First-principles data

Zn3CdTa2N6 [C2, no. 5] by PBEsol+U (remark: doubtful: it includes the strain energy of another functional's geometry) → formation energy referenced to the C2/m phases of Cd2TaN3 and Zn2TaN3 -33.50 meV atom⁻¹